DFT results

Formula, Case, Functional, Remark, Result
clean Mo(110), "Ti atom (in C4H12N2Ti; bonded to 2 N, and to 2 Mo of the surface) of the adsorbed product of the step Ti(NMe2)3* → Ti(NMe2)2* + NMe2* (earlier: Ti(NMe2)4 dissociates at its bond to NMe2), coverage 0.89 × 10¹⁴ cm⁻²", r2SCAN+rVV10, the product may have lower forms, shortest Ti–N bond 1.92 Å; maximum Ti–N bond length 2.05 Å; smallest r(Ti–Mo) to a substrate atom 2.65 Å; Ti-Mo bond length to surface (max) 2.69 Å; height above the topmost non-hydrogen atom of the adsorbate-free surface 2.2 Å
bare TiN (100) substrate, "surface Ti atom (bonded to 5 N, and to O of the adsorbate; level with the adsorbate-free surface's top heavy atom) beside the adsorbed product of the step CoCp(CO)2 → Co(C5H5)(CO)* + CO*, coverage 0.86 × 10¹⁴ cm⁻²", r2SCAN+rVV10, the product may have lower forms, shortest Ti–N bond 2.09 Å; maximum Ti–N bond length 2.13 Å; interatomic distance of the Ti-O bond (substrate to adsorbate) 2.19 Å